Computed values

When the (0001) surface of Mg4PdAu2 (space group R-3m) (7.3 Å film) is calculated with GGA-PBEsol, the workfunction is 3.47 eV. When substitutional tin on the tellurium site in chalcopyrite AgGaTe₂ (on 1 of 16 sublattice sites) is calculated with GGA-PBEsol, the calculated E_gap (HOMO-LUMO) is 0.000 eV. When substitutional lithium on the aluminum site (site 1 of 2) in D022 TiAl₃ (space group No. 139) (on 1 of 27 sublattice sites) is calculated with GGA-PBEsol, the energy of substitution is 1.16 eV. We ran r2SCAN+SOC on a neutral Hf-on-Ti antisite in Hf2Ti2N3 (space group P-1) (35-atom cell, from the pure elements) (remark: doubtful: it includes the strain energy of another functional's geometry) and found that its energy of formation is 0.64 eV.